Calculated properties

[PBEsol] O at the symmetric [1-100] tilt grain boundary with (11-21) boundary plane in hcp Ru, solute coverage of one atom per 0.84 nm² (remark: only its sign in r2SCAN was checked against measurements): free-surface minus interface segregation energy per solute atom (Rice-Wang, negative = embrittling), with the most stable site on either fracture surface = -3.88 eV